Calculations on the point defect Ag_Zn in wurtzite zinc monoxide (P6₃mc) (net charge -1 e) with DFT-HSE06 yield a separation between the silver atom and each of its 4 nearest oxygen atoms of 2.28 Å and a radial force constant k_r between Ag and each of its 4 nearest O neighbours of 3.4 eV/Å².
With optB88-vdW on rev-vdW-DF2 geometries, we obtain for an ordered monolayer of the carboxylic acid C11H5F17O2 (R-COOH → RCOO* + ½ H2, R = 1H,1H,2H,2H-perfluorodecyl) on adsorbate-free Nb(110) surface (coverage 3.72 molecules nm⁻², 2 per surface cell) (remark: not checked against measurements; noisy by about 0.05 eV) a bare-substrate work function of 4.70 eV.
With r2SCAN-D4//ωB97X-D3(BJ), we obtain for the vapor-phase oxidative addition (OA) step CuI + CH₃CH₂I → Cu(C₂H₅)I₂ (remark: the same calculation in ωB97M-V missed its lab check on transition metals' reaction enthalpies; a species has a lower, rearranged form; the path may end in a higher isomer of the product; a species is a high-lying triplet, not what would really form) an enthalpy of reaction at 298 K of -18.2 kJ mol⁻¹.
With DFT-r2SCAN, we obtain for a metal with a share of the trapped electrons at an O vacancy holding one H (charge -1; with two electrons trapped on metals) in In-Zn-O in the amorphous phase (In:Zn at. ratio 2:1) (remark: such values missed their lab check, which had only other elements; a learned potential made the glass; most sites may ionize in a larger cell; some sites aren't minima in HSE06; some sites include a lasting rearrangement of the glass; most sites are probably less stable than at charge +1) a mean magnitude of the ¹¹⁵In quadrupolar coupling constant C_Q over the 16 sites coordinated by 4 O of 225 MHz.
Calculations on the reaction Rh(EtCp)(cod)* → Rh(cyclo[CH2CH2CHCHCH2CHCHCH])(EtCp)* + H* on Rh(211) precovered with 7.3 CO per nm² (1.78 nm² cell, cod: 1,5-cyclooctadiene) with RPBE//rev-vdW-DF2 (remark: the saddle has no imaginary mode on a rigid slab) yield an E_TS − E(gas-phase reactant) of 3.83 eV and a transition-state energy relative to that on the clean surface, both referenced to the gas phase of 3.01 eV.
Calculations on a C atom (in C4H10AlO3; bonded to 3 H and C; one of 2 alike) of the adsorbed product of the step O-AlEt2* + O3 → O-AlEt(OOOEt)* (earlier: AlEt3 monomer binds at O-H and loses Et as C2H6) on OH-terminated α-cristobalite SiO₂(101) bearing 4.9 single Si–OH groups per square nanometer (θ = 0.61 nm⁻²) with HSE06 ΔSCF on r2SCAN+rVV10 geometries (remark: its lab check passed, but had no case like this; the product may have lower forms) yield an E_B(C 1s) (adsorbate-free surface E_vac = 0, calibrated to one experimental line) of 289.93 eV.
Calculations on the removal of one surface atom as SiCl4(g) on 4H-SiC(000-1) surface with every top-layer C capped by one H, after 9.2 H per nm² are exchanged for Cl (0.98 nm² slab cell) with r2SCAN+rVV10 (remark: not checked against measurements; a rebuilt layer, which a real surface needn't reach; an upper bound; on the hexagonally stacked one of this polytype's two terraces) yield a removal energy at the easiest site found, with any ligands taken from the surface of 7.16 eV.
With PBE0-D3(BJ)/SMD//B3LYP-D4, we obtain for the aqueous cleavage of the Zn-O bond of Zn(OH)(H2O)2-OSn(OH)3 (a cluster model of an oxide of In, Ga, Zn or Sn, such as IGZO or ITO) by HF with H3O⁺ (3 additional explicit water molecules, 1 M preassociated etchant, incoming ligand binds to the metal first) (remark: this method missed its lab check; includes the metal's uptake of water; the metal may hold too few waters; forms with a further bridge, which can be much lower, were left out) a Gibbs free energy of the reactant complex relative to the separated reactants at 25 °C of -135.5 kJ mol⁻¹, a Gibbs free energy of the first transition state (Zn-F bond formation) relative to the separated reactants at 25 °C of -127.7 kJ mol⁻¹ and a free energy of intermediate 1 (bond not yet cleaved, new ligand other than water bound to the metal) at 25 °C with respect to the separated reactants of -140.1 kJ mol⁻¹.
With DD-r2SCAN, we obtain for Sn_Hf–Hᵢ in m-hafnium(IV) oxide (net spin moment: 1 μB for charge -2, 0 μB for charge -3) (remark: one charge is never the lowest (negative U); the pair isn't bound at some charges; such barriers missed their lab check, and real ones can be far lower) a classical thermal barrier for electron capture from the 1D configuration-coordinate model, starting charge state -2 of 0.05 eV and an electron capture barrier from Marcus theory (initial charge state -2) of 0.03 eV.
Calculations on Si nitride Si-N bond cleavage by HF₂⁻ (Si(NH₂)₃-NH₂ cluster, aqueous phase) (etchant 1 mol dm⁻³, 1 additional explicit solvent water, associative mechanism) with PBE0-D3(BJ)/SMD//B3LYP-D4 (remark: this method missed its lab check; with so few waters the separated reactants lie too high, so the etchant seems too reactive) yield a Gibbs free energy of the reactant complex relative to the separated reactants at 25 °C of 21.5 kJ mol⁻¹, a Gibbs free energy of the first transition state (Si-F bond formation) relative to the separated reactants at 25 °C of 61.2 kJ mol⁻¹, a G(adduct intermediate) − G(separated reactants) at 25 °C of -2.7 kJ mol⁻¹, a Gibbs energy of the Si–N cleavage transition state (TS2) at 25 °C measured from the reactants at infinite separation of 23.8 kJ mol⁻¹ and a free energy of the product complex with respect to the isolated reactants at 25 °C of -29.7 kJ mol⁻¹.
With RPBE on r2SCAN geometries, we obtain for the recoil ejection of F from the surface of aluminum (111) (clean starting surface, added fluorine coverage 14.5 nm⁻²) (outward normal impulse on an outermost fluorine atom bound to 1 surface aluminum atom, 0.83 nm² simulation cell at 0 K) (remark: the same calculation in r2SCAN missed its lab check on differences between elements' cohesive energies) an energy to remove a neutral F atom to infinity without relaxation of 6.75 eV.
Calculations on Zn2SnO4 (P4122) with Hf on 3.12% of the Zn sites (7.7×10²⁰ cm⁻³) (periodic array of neutral dopants, site beside 6 O, at the undoped r2SCAN lattice, no spin-orbit coupling) with LAK on r2SCAN geometries (remark: the same calculation in HSE06 missed its lab check) yield an optical band gap widening of the undoped host with the same number of electrons in the rigid-band model of 1.357 eV, a m*_e,opt of the undoped host in the RBA at matched carrier density of 0.466 m_0 and an unscreened ħω_p (undoped host, rigid bands, same electron concentration) of 2.14 eV.
Calculations on the point defect Mo_Al in wurtzite aluminium nitride (P6₃mc) (charge -1, spin 2, about C1 symmetry, nucleus: N with 3 Al at 1.86 Å and 1 Mo at 2.12 Å, 2.12 Å from the atom with the most spin) with DFT-HSE06 yield a smallest-magnitude principal value of the ¹⁴N hyperfine tensor of -0.86 MHz, an intermediate-magnitude principal value of the ¹⁴N hyperfine tensor of -0.94 MHz, a largest-magnitude principal value of the ¹⁴N hyperfine tensor of -3.21 MHz and a core polarisation term of the ¹⁴N isotropic HFCC of -0.48 MHz.
Calculations on the point defect Ptᵢ in corundum (aluminum(III) oxide) (charge -1, spin 1/2, about C1 symmetry, nucleus: Al with 4 O at 1.77 to 2.00 Å, 2.29 Å from the atom with the most spin) with PBEsol on HSE06 geometries (remark: this charge is never the stable one) yield an aluminum-27 nuclear quadrupole coupling eQV_zz/h of -11.4 MHz and an atomic spin population (Voronoi partitioning) of 0.040 electrons.
Calculations on Ba/Nb co-doped tetragonal HfO₂ (P42/nmc) with 6.25% Ba and 12.5% Nb on the cation sites (fully relaxed, single Hf₂₆Nb₄Ba₂O₆₄ SQS) with r2SCAN+rVV10 (remark: the tetragonal cell is distorted, and is tetragonal only on average) yield an average Bader charge of Nb of 2.85 e, an average Bader charge of Hf of 2.73 e, an average Bader charge of Ba of 1.55 e and an average Bader charge of O of -1.34 e.
With harmonic transition-state theory on optB88-vdW//rev-vdW-DF2, we obtain for the reaction Zr(CH3O)* → Zr* + CH3O* on Al-terminated D023-ZrAl3(110) (remark: the same calculation in rev-vdW-DF2 missed its lab check on barriers) a lg(k_fwd/s⁻¹) at 200 °C of -2.7, a lg(k_fwd/s⁻¹) at 300 °C of -0.2, a lg(k_fwd/s⁻¹) at 400 °C of 1.6 and a log10 of the site-normalized backward rate constant in s⁻¹ at unit coverages, 300 °C of 5.1.
With DFT-PBEsol, we obtain for the band of the antisymmetric C-H stretch of CH3 bonded to N (the higher in wavenumber of 2 such; 2 modes per cell) at the reacting site after the step SiMe3(NMe2) → SiMe3* + NMe2* on adsorbate-free GaAs(110) (1.4 nm² per periodic cell) (remark: the product may have lower forms) an average bond length for the stretching mode of 1.106 Å.
With PBEsol on HSE06 geometries, we obtain for C on O's site next to Sr on Hf's site in HfZrO4 (Pc) (polar orthorhombic phase, Hf and Zr in alternate (001) planes, charge -1, spin 1/2, on the O site with 2 Hf and 1 Zr at a mean 2.11 Å, about C1 symmetry, nucleus: C with 1 O at 1.45 Å, 1 Zr at 2.17 Å, 2 Hf at 2.17 to 2.86 Å and 1 Sr at 2.61 Å, part of the defect and with the most spin) a carbon-13 contact hyperfine coupling of 50.6 MHz, a b(¹³C) (where A∥ = a + 2b) of 57.9 MHz and an atomic spin population (Voronoi partitioning) of 0.640 electrons.
With DFT-r2SCAN, we obtain for the Cl_O defect in melt-quenched amorphous InGaZnO₄ (quench rate: 270 K/ps) (on a fourfold-coordinated O site with Ga (1.90, 2.04 Å) and In (2.12, 2.30 Å) neighbors in the defect-free host) (remark: a learned potential made the glass; not checked against measurements; one site in one model; includes a lasting rearrangement of the glass) a Fermi level, counted upwards from the conduction band minimum, at which the ion takes two electrons and parts into a neutral O vacancy and a distant ion (charge +1) of 0.45 eV.
With ωB97X-D3(BJ), we obtain for gaseous Rh(iPr-amd)(C2H4)⁻ (doublet, anion of: (N,N'-diisopropylacetamidinato)(ethylene)rhodium) a ZPVE of 8.049 eV.
With RPBE on r2SCAN geometries, we obtain for the point defect Niᵢ in columbium carbide (Fm-3m) (remark: not checked against measurements; the ideal crystal is unstable in this method) an E_sol(Ni) vs. bulk Ni of 3.84 eV.
With PBE0-D3(BJ)//ωB97X-D3(BJ), we obtain for the gas-phase dissociative electron attachment e⁻ + WO2(NEt2)2 → WO(NEt2)2 + O⁻ (remark: not checked against measurements) a thermochemical onset at 0 K of 5.81 eV.
Calculations on a Mo atom (bonded to 2 O and 2 Cl, and to O of the surface) of intact adsorbed MoO2Cl2 on bare hexagonal La2O3(0001) (coverage 0.83 per nm²) with r2SCAN ΔSCF on r2SCAN+rVV10 geometries (remark: not checked against measurements; a little less sure, as it converged slowly; less sure for a transition metal in a compound) yield a Mo 3d5/2 XPS chemical shift vs. Mo bonded to 2 O and 2 Cl in MoO₂Cl₂ vapor of -2.62 eV and a Mo 3d5/2 binding energy shift due to final-state effects (reference: Mo attached to 2 O and 2 Cl in an isolated MoO₂Cl₂ molecule) of -1.66 eV.
Calculations on gaseous GeCl(NH2)2 (name: diamidochlorogermanium) with binary-encounter-Bethe (BEB) theory on G0W0 levels//ωB97X-D3(BJ) (remark: not checked against measurements) yield an incident electron energy at maximum ionization cross section of 69 eV.